Calculated properties

## short-circuited SrRuO3/BaTiO3/SrRuO3 (001) capacitor with a tetragonal P4mm film and SrO-terminated electrodes, thickness 17 cation planes, terminated by TiO2, in-plane biaxial strain -2%, SrRuO3 in the cubic perovskite structure strained to match the ferroelectric, abrupt junctions, single-domain state
r²SCAN+rVV10 results
remark: not checked against measurements; a band edge is near the Fermi level in r2SCAN+rVV10, so carriers may spill into the film
out-of-plane polarization ratio P_mid-film/P_bulk: 78 %

## zero-bias MIM junction of FE Hf0.5Zr0.5O2(001) (Pca2_1) with Cu(111) on both sides, single-domain ordered-alloy film of 8 cation layers, abrupt interfaces, fcc-Cu coherently strained to the film, cubic fluorite as the polarization reference
r²SCAN+rVV10 results
remark: not checked against measurements
out-of-plane polarization ratio P_mid-film/P_bulk: 113 %

## a shorted capacitor of tetragonal (P4mm) PbTiO3 (001) between Pt(001) electrodes, 17 cation planes thick, ending in TiO2, fcc Pt strained to fit the film, abrupt single-domain model, with Sn in place of all the outermost cations at its top interface, polarized toward the top interface
r²SCAN+rVV10 results
remark: not checked against measurements; carriers spilled into the film in r2SCAN+rVV10, so barriers and fields reflect a pinned band edge, not the interface
out-of-plane polarization ratio P_mid-film/P_bulk: 114 %

## short-circuited LaNiO3/BaTiO3/LaNiO3 (001) capacitor with a tetragonal P4mm film and LaO-terminated electrodes, TiO2-terminated film of 17 cation planes, cubic perovskite LaNiO3 electrodes coherently strained to the film, sharp interfaces, monodomain
r²SCAN+rVV10 results
remark: not checked against measurements; carriers spilled into the film in r2SCAN+rVV10, so barriers and fields reflect a pinned band edge, not the interface
out-of-plane polarization ratio P_mid-film/P_bulk: 56 %